PBEsol on r2SCAN geometries predicts that Pd solute in cubic intermetallic RuTi (#221) (chemical-potential range limited by precipitation of the pure elements or by vacancies forming spontaneously, without other compounds as competing phases) (remark: the same calculation in r2SCAN missed its lab check; may not be converged with the cell's size; this route is in doubt) has a Ru-rich equilibrium activation enthalpy of diffusion via V_Ti, with its most stable site as the zero of energy of 5.22 eV and an equilibrium Ea for Ti-vacancy-assisted diffusion from the ground-state site, Ti-rich of 9.66 eV.